Computed values

1. ScInGa2O6 (space group R3, no. 146), biaxially strained by +0.75% in the (0001) plane: DFT (PBEsol) calculated band gap 2.7 eV
2. Y2GaAlO6 (space group Cm, no. 8): DFT (PBEsol) volume 12 Å³ per atom
3. WMoRu6 (space group P-6m2, no. 187): DFT (PBEsol) lattice constant a 5.439 Å, lattice constant c 4.318 Å, density 13.30 g/cm³, mean distance to the nearest neighbour 2.669 Å, shortest distance from W to its first shell of neighbours 2.673 Å, longest distance from W to its first shell of neighbours 2.720 Å
4. 1T-platinum(IV) selenide (space group P-3m1, no. 164), under uniaxial strain of -3% in the [1-100] direction: PBE+D3(BJ) lattice constant a 3.698 Å, lattice constant c 4.883 Å, density 9.945 g/cm³, mean distance to the nearest neighbour 2.506 Å, shortest distance from Pt to its first shell of neighbours 2.506 Å, longest distance from Pt to its first shell of neighbours 2.526 Å [lab value: unstrained PtSe2 (P-3m1): density = 9.53 g/cm³; unstrained PtSe2 (trigonal, C6, P-3m1): a = 3.724, c = 5.062 Å]